## Ba2Cu2O3 (space group C2/m), (100) surface, 12.9 Å film
GGA-PBEsol results
surface energy: 0.52 J/m2

## Ca2MgO3 (space group P-3m1), (11-20) surface, 8.1 Å film
rigid-ion Morse (force field) results
surface energy: 1.41 J/m2

## scheelite-type LiBiF₄, (101)-oriented surface, 14.3 Å slab
GGA-PBEsol results
surface energy: 0.55 J/m2

## MgPdGa (space group I4mm), (100)-oriented surface, 6.5 Å slab
MACE-MPA-0 (machine-learned potential) results
surface energy: 1.10 J/m2

## BaIrGe (space group P2₁3), (001)-oriented surface, 10.1 Å slab
r2SCAN+D3(BJ)-ATM results
surface energy: 0.96 J/m2

## CsCuBr3 (space group I4/mmm), (100) surface, 3.7 Å film
LDA results
surface energy: 0.39 J/m2

## ScAl₂ (space group P6₃/mmc), (101̄0)-oriented surface, 13.8 Å slab
PET-MAD-S 1.6 (machine-learned potential) results
surface energy: 1.41 J/m2

## SrCuInSe₃ (space group P2₁/m), (010)-oriented surface, 8.1 Å slab
GGA-PBEsol results
surface energy: 0.46 J/m2

## Ba₃Sr₂Ca (space group Cmmm), (100)-oriented surface, 16.6 Å slab
SG4 results
remark: doubtful: it includes the strain energy of another functional's geometry
surface energy: 0.38 J/m2

## AlBiO4 (space group Cmmm), (100) surface, 9.7 Å film
vdW-DF3-opt2 results
remark: doubtful: it includes the strain energy of another functional's geometry
surface energy: 1.59 J/m2

## Mn₃C₂ (space group R3̄c), (0001)-oriented surface, 6.6 Å slab
r²SCAN results
surface energy: 2.29 J/m2

## AgCuAl3 (space group P-3m1), (10-10) surface, 11.0 Å film
SevenNet-l3i5 (machine-learned potential) results
surface energy: 1.09 J/m2